Formula  Symmetry  Case  Method  Remark  Result
Mo2WO6  C222, orthorhombic  -  PBEsol+DMFT  -  largest lasting magnetic moment of any d shell in the paramagnetic regime 0.467 μB; maximum instantaneous local moment of a d shell 1.669 μB; quasiparticle mass renormalization 1.358
Zn6NiMn  I4/mmm, tetragonal  at 12 GPa  r²SCAN  -  electronic DOS in a window of about ±0.4 eV centered on the Fermi energy 0.301 states/eV per atom; maximum local spin moment 2.880 μB
NiAl3  Pmmm  -0.8% biaxial strain in the (010) plane  HSE  -  electronic DOS in a window of about ±0.2 eV centered on the Fermi energy 0.301 states/eV per atom; average band velocity magnitude at E_F 9.835 10⁵ m/s
Ge2ZrF8  C2/m, monoclinic  -  HSE06+BSE  -  E_b^exc of the direct-exciton ground state 1.193 eV; lowest optically allowed excitonic transition energy 4.491 eV; n(589 nm) with excitonic effects 1.861
AgC2N3  Pnma  -  mTASK  doubtful  conduction-band effective mass 0.77 m₀
TiWHf2O8  C222, orthorhombic  -  r²SCAN  -  electronic DOS in a window of about ±0.4 eV centered on the Fermi energy 0.276 states/eV per atom; spin polarization near E_F 84.37 %; maximum local spin moment 1.280 μB
RbSeO2F  P2_1/m, monoclinic  (001) in-plane biaxial strain of +1.6%  TASK  doubtful  conduction-band effective mass 1.52 m₀
CrFCl2  Immm, orthorhombic  (001) plane strained biaxially by +2%, remaining dimensions unchanged  rev-vdW-DF2  doubtful  conduction-band effective mass 1.07 m₀
V2FeS4  C2/m, monoclinic  -  rev-vdW-DF2+SOC  -  net magnetic moment μ 0.1 μ_B/atom
Ga2Ca6O  Fm-3m, cubic  -  vdW-DF3-opt1  -  electronic DOS in a window of about ±0.2 eV centered on the Fermi energy 1.110 states/eV per atom
NbKO3  Pm-3m, cubic  -1% axial strain in the [001] direction  MACE-MPA-0 (machine-learned potential)  -  total energy per atom referenced to zero strain 1.349 meV/atom; uniaxial tensile stress (negative in compression) -3.285 GPa
Sc4GaC2Pb  P-6m2, hexagonal  -  r²SCAN  -  electronic DOS in a window of about ±0.2 eV centered on the Fermi energy 0.203 states/eV per atom; G_Hill 66.90 GPa; VRH-averaged elastic modulus E 162.6 GPa; stiffness matrix element C11 201.5 GPa; stiffness matrix element C12 60.44 GPa; stiffness matrix element C13 32.22 GPa